Computed values

crystal	system	theory	remark	isotropic ⁶⁷Zn hyperfine coupling [MHz]	principal ⁶⁷Zn hyperfine value (smallest in size) [MHz]	principal ⁶⁷Zn hyperfine value (middle in size) [MHz]	principal ⁶⁷Zn hyperfine value (largest in size) [MHz]
amorphous ternary oxide containing gallium and zinc in a mole ratio of 1 to 1	Zn atom (neighbours O at 1.92, 1.96, 1.98 and 2.01 Å; nearest metal Zn at 2.92 Å; 4.99 Å from the defect) at an O vacancy (charge +1; the missing O was bonded to 2 Ga and 1 Zn; nearest metals Ga at 1.9 Å, Ga at 1.9 Å, Ga at 3.5 Å, Ga at 3.6 Å and Zn at 3.6 Å)	LAK on r2SCAN geometries	not checked against measurements; a learned potential made the glass; the structure isn't a minimum in HSE06; the isotropic part lacks core polarization; this form is never the stable one in HSE06	6.7	5.2	5.8	9.1
amorphous In-Ga-Zn-O (In:Ga:Zn = 1:1:2)	Zn atom (neighbours O at 1.87, 1.88 and 1.91 Å; nearest metal Zn at 2.89 Å; 2.07 Å from the defect) at an O vacancy (charge +1; the missing O was bonded to 1 Ga and 2 Zn; nearest metals Ga at 1.9 Å, Zn at 2.1 Å, Zn at 2.5 Å, Zn at 3.2 Å and Ga at 3.3 Å)	r2SCAN meta-GGA	not checked against measurements; a learned potential made the glass; the isotropic part lacks core polarization; this form is never the stable one in HSE06	25.4	20.9	22.0	33.4
amorphous InGaZnO4 (cooled at 3 K/ps)	Zn atom (neighbours O at 1.91, 1.94, 2.07 and 2.11 Å; nearest metal Zn at 2.84 Å; 5.12 Å from the defect) at an O vacancy holding two H (charge +1; as H2; the missing O was bonded to 1 In, 1 Ga and 1 Zn; nearest metals In at 2.1 Å, Zn at 2.4 Å, Zn at 2.9 Å, Ga at 3.0 Å and Ga at 3.2 Å)	r2SCAN meta-GGA	not checked against measurements; a learned potential made the glass; it may ionize in a larger cell; the isotropic part lacks core polarization; this form is never the stable one in HSE06	44.3	43.6	43.7	45.7
amorphous ternary oxide containing indium and zinc in a mole ratio of 1 to 3	Zn atom (neighbours O at 1.92, 1.95 and 1.98 Å; H at 1.63 Å; nearest metal Zn at 2.82 Å; 1.63 Å from the defect) at an O vacancy holding two H (charge +1; as two H on metals; the missing O was bonded to 1 In and 3 Zn; nearest metals Zn at 1.9 Å, Zn at 2.1 Å, Zn at 2.2 Å, In at 2.4 Å and Zn at 3.0 Å)	HSE06 on r2SCAN geometries	a learned potential made the glass; the structure isn't a minimum in HSE06; the isotropic part lacks core polarization; this form is never the stable one in HSE06	32.1	24.9	27.8	43.6